{"compound": "organosilicate glass (SiCOH) with CH2 as a quarter of its bridges (modelled as Si32C16O48H32)", "system": "reaction Si-O + HF → Si-F + H-O of one molecule with one Si-O bond, at one 1.63 Å bond picked for a low transition state, with the attacked Si bonded to 3 O and 1 C, and the leaving O to 2 Si at an angle of 138° to the bond", "method": "transition-state theory on r2SCAN+rVV10", "remark": "not checked against measurements; the glass is a bond-switching model; the highest of 2 saddles; no tunnelling or back reaction", "log10 of the prefactor in s⁻¹ (including the zero-point term, 900 °C)": 11.9}
{"compound": "OH-containing amorphous SiO2 (OH/Si molar ratio 1/6, cell composition Si36O75H6)", "system": "reaction Si-O + H2 → Si-H + H-O of one molecule with one Si-O bond, a single typical 1.61 Å bond between the attacked Si (bound to 4 O) and the leaving O (bound to 2 Si, bond angle 157°)", "method": "transition-state theory on r2SCAN+rVV10", "remark": "not checked against measurements; the glass is a bond-switching model; no tunnelling or back reaction", "log10 of the prefactor in s⁻¹ (including the zero-point term, 25 °C)": 11.8, "log10 of the rate constant in s⁻¹ (once the molecule is beside the bond, 400 °C)": -5.2, "log10 of the rate per bond in s⁻¹ (in equilibrium with the gas at 1 bar, 400 °C)": -13.9, "log10 of the prefactor in s⁻¹ (including the zero-point term, 400 °C)": 11.6, "log10 of the rate constant in s⁻¹ (once the molecule is beside the bond, 900 °C)": 1.8, "log10 of the rate per bond in s⁻¹ (in equilibrium with the gas at 1 bar, 900 °C)": -5.2}
{"compound": "organosilicate glass (SiCOH) with two methyl groups to three Si (modelled as Si27C18O45H54)", "system": "reaction Si-CH3 + H2O → Si-OH + CH4 of one molecule with one Si-CH3 bond, at one 1.83 Å bond picked for a low transition state, with the attacked Si bonded to 3 O and 1 C, and the leaving C to 3 H and 1 Si at angles of 111°, 111° and 111° to the bond", "method": "transition-state theory on r2SCAN+rVV10", "remark": "not checked against measurements; the glass is a bond-switching model; no tunnelling or back reaction", "log10 of the prefactor in s⁻¹ (including the zero-point term, 25 °C)": 13.1, "log10 of the rate constant in s⁻¹ (once the molecule is beside the bond, 400 °C)": -2.7, "log10 of the rate per bond in s⁻¹ (in equilibrium with the gas at 1 bar, 400 °C)": -7.0, "log10 of the prefactor in s⁻¹ (including the zero-point term, 400 °C)": 11.9, "log10 of the rate constant in s⁻¹ (once the molecule is beside the bond, 900 °C)": 3.2, "log10 of the rate per bond in s⁻¹ (in equilibrium with the gas at 1 bar, 900 °C)": -2.0}
{"compound": "amorphous TiO2", "system": "reaction Ti-O + HF → Ti-F + H-O of one molecule with one Ti-O bond, at one 1.79 Å bond picked for a low product, with the attacked Ti bonded to 5 O, and the leaving O to 2 Ti at an angle of 138° to the bond", "method": "transition-state theory on r2SCAN+rVV10", "remark": "not checked against measurements; a learned potential made the glass; other bonds change too; the attacked bond doesn't fully break; no tunnelling or back reaction", "log10 of the prefactor in s⁻¹ (including the zero-point term, 25 °C)": 13.8, "log10 of the prefactor in s⁻¹ (including the zero-point term, 400 °C)": 13.2, "log10 of the prefactor in s⁻¹ (including the zero-point term, 900 °C)": 13.0}
{"compound": "amorphous HfSiO4", "system": "reaction Si-O + H2 → Si-H + H-O of one molecule with one Si-O bond, at one 1.59 Å bond picked for a low transition state, with the attacked Si bonded to 4 O, and the leaving O to 1 Si and 1 Hf at an angle of 103° to the bond", "method": "transition-state theory on r2SCAN+rVV10", "remark": "not checked against measurements; a learned potential made the glass; the attacked bond doesn't fully break; no tunnelling or back reaction", "log10 of the prefactor in s⁻¹ (including the zero-point term, 25 °C)": 12.1, "log10 of the prefactor in s⁻¹ (including the zero-point term, 400 °C)": 11.8, "log10 of the prefactor in s⁻¹ (including the zero-point term, 900 °C)": 11.5}
{"compound": "amorphous hydrogenated silicon carbonitride (a-SiCN:H) containing 39 at.% hydrogen (Si36N22C28H54 model)", "system": "reaction Si-C + HCl → Si-Cl + H-C of one molecule with one Si-C bond, at one 1.89 Å bond picked for a low transition state and for a low product, with the attacked Si bonded to 1 H, 1 N and 2 C, and the leaving C to 1 H and 3 Si at angles of 90°, 110° and 146° to the bond", "method": "transition-state theory on r2SCAN+rVV10", "remark": "not checked against measurements; the glass is a bond-switching model; the highest of 2 saddles; no tunnelling or back reaction", "log10 of the prefactor in s⁻¹ (including the zero-point term, 25 °C)": 11.2, "log10 of the rate constant in s⁻¹ (once the molecule is beside the bond, 400 °C)": 5.5, "log10 of the rate per bond in s⁻¹ (in equilibrium with the gas at 1 bar, 400 °C)": 2.1, "log10 of the prefactor in s⁻¹ (including the zero-point term, 400 °C)": 11.7, "log10 of the rate constant in s⁻¹ (once the molecule is beside the bond, 900 °C)": 8.3, "log10 of the rate per bond in s⁻¹ (in equilibrium with the gas at 1 bar, 900 °C)": 3.7}
{"compound": "Al2SiO5 in the amorphous state", "system": "reaction Al-O + H2O → Al-OH + H-O of one molecule with one Al-O bond, for one representative 1.8 Å Al–O bond, attacked Al coordinated by 4 O, leaving O by 3 Al, at 123° and 127° to the breaking bond", "method": "transition-state theory on r2SCAN+rVV10", "remark": "not checked against measurements; a learned potential made the glass; other bonds change too; the attacked bond doesn't fully break; no tunnelling or back reaction", "log10 of the prefactor in s⁻¹ (including the zero-point term, 25 °C)": 14.2, "log10 of the prefactor in s⁻¹ (including the zero-point term, 400 °C)": 13.8, "log10 of the prefactor in s⁻¹ (including the zero-point term, 900 °C)": 13.7}
{"compound": "Si3N4 in the amorphous state", "system": "reaction Si-N + NH3 → Si-NH2 + H-N of one molecule with one Si-N bond, for one representative 1.74 Å Si–N bond, attacked Si coordinated by 4 N, leaving N by 3 Si, at 118° and 124° to the breaking bond", "method": "transition-state theory on r2SCAN+rVV10", "remark": "not checked against measurements; a learned potential made the glass; other bonds change too; the highest of 2 saddles; includes the molecule's move from another atom, where it may react more easily; the attacked bond doesn't fully break; a higher saddle may lie on the way; no tunnelling or back reaction", "log10 of the prefactor in s⁻¹ (including the zero-point term, 25 °C)": 14.3, "log10 of the rate constant in s⁻¹ (once the molecule is beside the bond, 400 °C)": 2.9, "log10 of the prefactor in s⁻¹ (including the zero-point term, 400 °C)": 13.6, "log10 of the rate constant in s⁻¹ (once the molecule is beside the bond, 900 °C)": 7.3, "log10 of the prefactor in s⁻¹ (including the zero-point term, 900 °C)": 13.5}
{"compound": "HfAl2O5 in the amorphous state", "system": "reaction Al-O + H2O → Al-OH + H-O of one molecule with one Al-O bond, at one typical 1.75 Å bond of the attacked AlO4 unit, leaving O shared by 1 Al and 2 Hf, its other bonds at 96° and 126° to this one", "method": "transition-state theory on r2SCAN+rVV10", "remark": "not checked against measurements; a learned potential made the glass; other bonds change too; the attacked bond doesn't fully break; no tunnelling or back reaction", "log10 of the prefactor in s⁻¹ (including the zero-point term, 25 °C)": 14.7, "log10 of the prefactor in s⁻¹ (including the zero-point term, 400 °C)": 13.8, "log10 of the prefactor in s⁻¹ (including the zero-point term, 900 °C)": 13.6}
{"compound": "Si2N2O in the amorphous state", "system": "reaction Si-O + H2O → Si-OH + H-O of one molecule with one Si-O bond, attack at Si bearing 2 O and 2 N, leaving O attached to 2 Si with a bond angle of 89°, at one 1.67 Å bond selected for a low-energy product", "method": "transition-state theory on r2SCAN+rVV10", "remark": "not checked against measurements; a learned potential made the glass; the highest of 2 saddles; no tunnelling or back reaction", "log10 of the prefactor in s⁻¹ (including the zero-point term, 25 °C)": 14.9, "log10 of the rate constant in s⁻¹ (once the molecule is beside the bond, 400 °C)": 4.3, "log10 of the rate per bond in s⁻¹ (in equilibrium with the gas at 1 bar, 400 °C)": -5.2, "log10 of the prefactor in s⁻¹ (including the zero-point term, 400 °C)": 14.0, "log10 of the rate constant in s⁻¹ (once the molecule is beside the bond, 900 °C)": 8.2, "log10 of the rate per bond in s⁻¹ (in equilibrium with the gas at 1 bar, 900 °C)": -0.8}
{"compound": "non-crystalline SiBCN with 8 atom % H (represented by Si28B24N54C8H10)", "system": "reaction Si-N + H2 → Si-H + H-N of one molecule with one Si-N bond, site: one bond selected for low TS energy, length: 1.97 Å, attacked Si neighbours: 4 N, leaving N neighbours: 1 B + 3 Si, angles to the bond at N: 82°, 106°, 126°", "method": "transition-state theory on r2SCAN+rVV10", "remark": "not checked against measurements; the glass is a bond-switching model; no tunnelling or back reaction", "log10 of the prefactor in s⁻¹ (including the zero-point term, 25 °C)": 9.7, "log10 of the prefactor in s⁻¹ (including the zero-point term, 400 °C)": 10.0, "log10 of the prefactor in s⁻¹ (including the zero-point term, 900 °C)": 10.0}
{"compound": "C96H54 model of a-C:H at 36 at% H", "system": "reaction C=C + HF → C(F)-CH of one molecule with one C=C bond, at one 1.34 Å bond picked for a low transition state, with the attacked C bonded to 3 C, and the double bond's other C to 1 H and 2 C at angles of 116° and 128° to the bond", "method": "transition-state theory on r2SCAN+rVV10", "remark": "not checked against measurements; the glass is a bond-switching model; no tunnelling or back reaction", "log10 of the prefactor in s⁻¹ (including the zero-point term, 25 °C)": 13.5, "log10 of the rate constant in s⁻¹ (once the molecule is beside the bond, 400 °C)": 6.1, "log10 of the rate per bond in s⁻¹ (in equilibrium with the gas at 1 bar, 400 °C)": 2.2, "log10 of the prefactor in s⁻¹ (including the zero-point term, 400 °C)": 13.0, "log10 of the rate constant in s⁻¹ (once the molecule is beside the bond, 900 °C)": 8.9, "log10 of the rate per bond in s⁻¹ (in equilibrium with the gas at 1 bar, 900 °C)": 3.9}
{"compound": "fluorinated silicate glass (SiOF) containing 7 at.% F (Si36F8O68 cell)", "system": "reaction Si-F + NH3 → Si-NH2 + HF of one molecule with one Si-F bond, at one 1.58 Å bond picked for a low transition state, with the attacked Si bonded to F at 1.58, O at 1.60, O at 1.61 and O at 1.62 Å, and the leaving F to Si at 1.58 Å, the 1st of 2 such", "method": "transition-state theory on r2SCAN+rVV10", "remark": "not checked against measurements; the glass is a bond-switching model; other bonds change too; the highest of 2 saddles; rough, as the saddle's unstable mode wasn't resolved; no tunnelling or back reaction", "log10 of the prefactor in s⁻¹ (including the zero-point term, 900 °C)": 13.0}
{"compound": "amorphous hydrogenated silicon carbonitride (a-SiCN:H) containing 21 at.% hydrogen (Si46N32C26H28 model)", "system": "reaction Si-H + HF → Si-F + H2 of one molecule with one Si-H bond, cleavage of one 1.49 Å bond chosen for a low-lying transition state, between an attacked Si bonded to 1 H, 1 N and 2 C and a leaving H bonded to 1 Si", "method": "transition-state theory on r2SCAN+rVV10", "remark": "not checked against measurements; the glass is a bond-switching model; other bonds change too; the highest of 2 saddles; a higher saddle may lie on the way; no tunnelling or back reaction", "log10 of the prefactor in s⁻¹ (including the zero-point term, 25 °C)": 13.7, "log10 of the prefactor in s⁻¹ (including the zero-point term, 400 °C)": 13.2, "log10 of the prefactor in s⁻¹ (including the zero-point term, 900 °C)": 13.1}
{"compound": "Si32P4O74 model of phosphosilicate glass with one phosphorus atom per eight silicon atoms", "system": "reaction Si-O + HF → Si-F + H-O of one molecule with one Si-O bond, a single typical 1.61 Å bond between the attacked Si (bound to 4 O) and the leaving O (bound to 2 Si, bond angle 162°)", "method": "transition-state theory on r2SCAN+rVV10", "remark": "not checked against measurements; the glass is a bond-switching model; rough, as the saddle's unstable mode wasn't resolved; a higher saddle may lie on the way; no tunnelling or back reaction", "log10 of the prefactor in s⁻¹ (including the zero-point term, 25 °C)": 12.0, "log10 of the rate constant in s⁻¹ (once the molecule is beside the bond, 400 °C)": -2.8, "log10 of the rate per bond in s⁻¹ (in equilibrium with the gas at 1 bar, 400 °C)": -4.2, "log10 of the prefactor in s⁻¹ (including the zero-point term, 400 °C)": 11.8, "log10 of the rate constant in s⁻¹ (once the molecule is beside the bond, 900 °C)": 3.4, "log10 of the rate per bond in s⁻¹ (in equilibrium with the gas at 1 bar, 900 °C)": -0.2}
{"compound": "amorphous hydrogenated silicon-rich nitride (SiN:H) with 13 atomic percent hydrogen (simulation cell Si52N56H16)", "system": "reaction Si-H + HF → Si-F + H2 of one molecule with one Si-H bond, one representative bond, length 1.48 Å, reacting Si center with 1 H and 3 N neighbors, departing H with 1 Si", "method": "transition-state theory on r2SCAN+rVV10", "remark": "not checked against measurements; the glass is a bond-switching model; no tunnelling or back reaction", "log10 of the prefactor in s⁻¹ (including the zero-point term, 900 °C)": 12.6}
{"compound": "amorphous silicon oxycarbide with 9% C and no H (modelled as Si42C10O64)", "system": "reaction Si-C + H2O → Si-OH + H-C of one molecule with one Si-C bond, at one 1.94 Å bond picked for a low transition state, with the attacked Si bonded to 3 O and 1 C, and the leaving C to 4 Si at angles of 106°, 110° and 114° to the bond", "method": "transition-state theory on r2SCAN+rVV10", "remark": "not checked against measurements; the glass is a bond-switching model; no tunnelling or back reaction", "log10 of the prefactor in s⁻¹ (including the zero-point term, 900 °C)": 11.5}
{"compound": "Hf2Si2O5N2 in the amorphous state", "system": "reaction Si-N + H2O → Si-OH + H-N of one molecule with one Si-N bond, cleavage of one typical 1.7 Å bond between the attacked Si (bonded to 2 O, 2 N) and N (bonded to 3 Si, at 122° and 123° to the cleaved bond)", "method": "transition-state theory on r2SCAN+rVV10", "remark": "not checked against measurements; a learned potential made the glass; other bonds change too; the highest of 2 saddles; includes the molecule's move from another atom, where it may react more easily; rough, as the saddle's unstable mode wasn't resolved; the attacked bond doesn't fully break; a higher saddle may lie on the way; no tunnelling or back reaction", "log10 of the prefactor in s⁻¹ (including the zero-point term, 25 °C)": 12.9, "log10 of the prefactor in s⁻¹ (including the zero-point term, 400 °C)": 12.8, "log10 of the prefactor in s⁻¹ (including the zero-point term, 900 °C)": 12.8}
{"compound": "OSG (SiCOH) with one methyl group per three Si atoms (modeled as Si30C10O55H30)", "system": "reaction Si-O + H2 → Si-H + H-O of one molecule with one Si-O bond, a single typical 1.61 Å bond between the attacked Si (bound to 4 O) and the leaving O (bound to 2 Si, bond angle 132°)", "method": "transition-state theory on r2SCAN+rVV10", "remark": "not checked against measurements; the glass is a bond-switching model; no tunnelling or back reaction", "log10 of the prefactor in s⁻¹ (including the zero-point term, 900 °C)": 9.5}
{"compound": "amorphous hydrogenated silicon nitride (SiN:H) with 20 atomic percent hydrogen (simulation cell Si44N62H26)", "system": "reaction Si-N + H2S → Si-SH + H-N of one molecule with one Si-N bond, for one representative 1.75 Å Si–N bond, attacked Si coordinated by 4 N, leaving N by 3 Si, at 112° and 124° to the breaking bond", "method": "transition-state theory on r2SCAN+rVV10", "remark": "not checked against measurements; the glass is a bond-switching model; other bonds change too; the attacked bond doesn't fully break; no tunnelling or back reaction", "log10 of the prefactor in s⁻¹ (including the zero-point term, 25 °C)": 13.9, "log10 of the rate constant in s⁻¹ (once the molecule is beside the bond, 400 °C)": -25.1, "log10 of the rate per bond in s⁻¹ (in equilibrium with the gas at 1 bar, 400 °C)": -40.9, "log10 of the prefactor in s⁻¹ (including the zero-point term, 400 °C)": 13.2, "log10 of the rate constant in s⁻¹ (once the molecule is beside the bond, 900 °C)": -9.0, "log10 of the rate per bond in s⁻¹ (in equilibrium with the gas at 1 bar, 900 °C)": -21.6}
{"compound": "amorphous GeS2", "system": "reaction S-S + HF → S-F + H-S of one molecule with one S-S bond, at one 2.02 Å bond picked for a low product and as typical, with the attacked S bonded to 1 S and 1 Ge, and the leaving S to 1 S and 1 Ge at an angle of 105° to the bond", "method": "transition-state theory on r2SCAN+rVV10", "remark": "not checked against measurements; a learned potential made the glass; no tunnelling or back reaction", "log10 of the prefactor in s⁻¹ (including the zero-point term, 900 °C)": 12.3}
{"compound": "MgSiO3 in the amorphous state", "system": "reaction Mg-O + H2O → Mg-OH + H-O of one molecule with one Mg-O bond, one typical site: 1.99 Å bond, attacked Mg with 5 O neighbors, leaving O with 1 Si and 2 Mg neighbors, angles to the bond 121° and 145°", "method": "transition-state theory on r2SCAN+rVV10", "remark": "not checked against measurements; a learned potential made the glass; other bonds change too; includes the molecule's move from another atom, where it may react more easily; rough, as the saddle's unstable mode wasn't resolved; the attacked bond doesn't fully break; the product is barely a minimum; no tunnelling or back reaction", "log10 of the prefactor in s⁻¹ (including the zero-point term, 25 °C)": 13.2, "log10 of the prefactor in s⁻¹ (including the zero-point term, 400 °C)": 13.1, "log10 of the prefactor in s⁻¹ (including the zero-point term, 900 °C)": 13.1}
{"compound": "hydrogenated amorphous silicon carbide (SiC:H) with 42% H (modelled as Si40C44H60)", "system": "reaction Si-CH3 + HCl → Si-Cl + CH4 of one molecule with one Si-CH3 bond, at one 1.89 Å bond picked as typical, with the attacked Si bonded to 4 C, and the leaving C to 3 H and 1 Si at angles of 111°, 111° and 112° to the bond", "method": "transition-state theory on r2SCAN+rVV10", "remark": "not checked against measurements; the glass is a bond-switching model; no tunnelling or back reaction", "log10 of the prefactor in s⁻¹ (including the zero-point term, 900 °C)": 12.7}
{"compound": "borophosphosilicate glass with three B and two P to 14 Si (modelled as Si28B6P4O75)", "system": "reaction P=O + HF → P(F)-OH of one molecule with one P=O bond, at one 1.45 Å bond picked for a low transition state, with the attacked P bonded to 4 O, and the double bond's O to 1 P", "method": "transition-state theory on r2SCAN+rVV10", "remark": "not checked against measurements; the glass is a bond-switching model; other bonds change too; the highest of 2 saddles; rough, as the saddle's unstable mode wasn't resolved; a higher saddle may lie on the way; no tunnelling or back reaction", "log10 of the prefactor in s⁻¹ (including the zero-point term, 25 °C)": 12.0, "log10 of the rate constant in s⁻¹ (once the molecule is beside the bond, 400 °C)": 6.5, "log10 of the rate per bond in s⁻¹ (in equilibrium with the gas at 1 bar, 400 °C)": 3.8, "log10 of the prefactor in s⁻¹ (including the zero-point term, 400 °C)": 12.3, "log10 of the rate constant in s⁻¹ (once the molecule is beside the bond, 900 °C)": 9.1, "log10 of the rate per bond in s⁻¹ (in equilibrium with the gas at 1 bar, 900 °C)": 4.4}
{"compound": "amorphous SiO2", "system": "reaction Si-O + CH3OH → Si-OCH3 + H-O of one molecule with one Si-O bond, at one 1.63 Å bond picked as typical, with the attacked Si bonded to 4 O, and the leaving O to 2 Si at an angle of 126° to the bond", "method": "transition-state theory on r2SCAN+rVV10", "remark": "not checked against measurements; a learned potential made the glass; the highest of 2 saddles; no tunnelling or back reaction", "log10 of the prefactor in s⁻¹ (including the zero-point term, 25 °C)": 14.1, "log10 of the rate constant in s⁻¹ (once the molecule is beside the bond, 400 °C)": 4.1, "log10 of the rate per bond in s⁻¹ (in equilibrium with the gas at 1 bar, 400 °C)": -6.4, "log10 of the prefactor in s⁻¹ (including the zero-point term, 400 °C)": 13.1, "log10 of the rate constant in s⁻¹ (once the molecule is beside the bond, 900 °C)": 7.6, "log10 of the rate per bond in s⁻¹ (in equilibrium with the gas at 1 bar, 900 °C)": -2.0}
{"compound": "low-k organosilicate glass (SiCOH) with a 1:1 CH3:Si ratio (Si22C22O33H66 supercell)", "system": "reaction Si-CH3 + HF → Si-F + CH4 of one molecule with one Si-CH3 bond, representative scissile bond of 1.84 Å, attacked Si center bearing 3 O and 1 C, departing C bearing 3 H and 1 Si, angled 110°, 111° and 112° from that bond", "method": "transition-state theory on r2SCAN+rVV10", "remark": "not checked against measurements; the glass is a bond-switching model; no tunnelling or back reaction", "log10 of the prefactor in s⁻¹ (including the zero-point term, 900 °C)": 12.5}
{"compound": "CaMgSi2O6 in the amorphous state", "system": "reaction Mg-O + H2O → Mg-OH + H-O of one molecule with one Mg-O bond, at one 1.91 Å bond picked as typical, with the attacked Mg bonded to 4 O, and the leaving O to 1 Si, 1 Mg and 1 Ca at angles of 98° and 142° to the bond", "method": "transition-state theory on r2SCAN+rVV10", "remark": "not checked against measurements; a learned potential made the glass; other bonds change too; includes the molecule's move from another atom, where it may react more easily; the attacked bond doesn't fully break; no tunnelling or back reaction", "log10 of the prefactor in s⁻¹ (including the zero-point term, 25 °C)": 13.3, "log10 of the prefactor in s⁻¹ (including the zero-point term, 400 °C)": 13.4, "log10 of the prefactor in s⁻¹ (including the zero-point term, 900 °C)": 13.6}
{"compound": "Y2Si2O7 in the amorphous state", "system": "reaction Y-O + H2O → Y-OH + H-O of one molecule with one Y-O bond, at one 2.26 Å bond picked for a low product, with the attacked Y bonded to 8 O, and the leaving O to 1 Si and 2 Y at angles of 98° and 141° to the bond", "method": "transition-state theory on r2SCAN+rVV10", "remark": "not checked against measurements; a learned potential made the glass; other bonds change too; the attacked bond doesn't fully break; a higher saddle may lie on the way; no tunnelling or back reaction", "log10 of the prefactor in s⁻¹ (including the zero-point term, 25 °C)": 15.0, "log10 of the prefactor in s⁻¹ (including the zero-point term, 400 °C)": 14.0, "log10 of the prefactor in s⁻¹ (including the zero-point term, 900 °C)": 13.7}
{"compound": "amorphous GeO2", "system": "reaction Ge-O + H2O → Ge-OH + H-O of one molecule with one Ge-O bond, at one 1.77 Å bond picked for a low transition state and for a low product, with the attacked Ge bonded to 4 O, and the leaving O to 2 Ge at an angle of 114° to the bond", "method": "transition-state theory on r2SCAN+rVV10", "remark": "not checked against measurements; a learned potential made the glass; no tunnelling or back reaction", "log10 of the prefactor in s⁻¹ (including the zero-point term, 900 °C)": 13.8}
{"compound": "non-crystalline SiOCN with 11 atom % H (represented by Si40O40N18C10H14)", "system": "reaction Si-O + HF → Si-F + H-O of one molecule with one Si-O bond, at a single typical bond 1.66 Å long, where the attacked Si has 2 Si–O, 1 Si–N and 1 Si–C bonds and the leaving O has 2 O–Si bonds 120° apart", "method": "transition-state theory on r2SCAN+rVV10", "remark": "not checked against measurements; the glass is a bond-switching model; the attacked bond doesn't fully break; no tunnelling or back reaction", "log10 of the prefactor in s⁻¹ (including the zero-point term, 25 °C)": 13.6, "log10 of the rate constant in s⁻¹ (once the molecule is beside the bond, 400 °C)": -0.2, "log10 of the rate per bond in s⁻¹ (in equilibrium with the gas at 1 bar, 400 °C)": -3.5, "log10 of the prefactor in s⁻¹ (including the zero-point term, 400 °C)": 12.8, "log10 of the rate constant in s⁻¹ (once the molecule is beside the bond, 900 °C)": 5.1, "log10 of the rate per bond in s⁻¹ (in equilibrium with the gas at 1 bar, 900 °C)": 0.4}